Computed values

brookite TiO2 with 4 Ti replaced by Ce in a cell of 8 formula units, single SQS, zero stress, space group P1 by r2SCAN+rVV10 (remark: not checked against measurements; the brookite cell is partly reconstructed; the brookite cell's phonons weren't tested) → average Ce–ligand bond length 2.251 angstrom, CN_eff(Ce) 6, average Ti–ligand bond length 1.932 angstrom, CN_eff(Ti) 5.2